Calculated properties

Ca5GeSe6 (C2/m, no. 12), free holes; r²SCAN + SOC; highest power factor normalised by the relaxation time at room temperature: 11 ×10¹⁰ W/(m K² s); highest power factor normalised by the relaxation time at 600 K: 19 ×10¹⁰ W/(m K² s); highest power factor normalised by the relaxation time at 900 K: 22 ×10¹⁰ W/(m K² s)